At the GAM level, Cu₃AuAg₆ (C2, #5) (remark: doubtful: it includes the strain energy of another functional's geometry) shows an energy relative to the composition-weighted average of Au₂Ag₃ and Cu₂Ag₃ in their Immm forms of 2.433 meV per atom.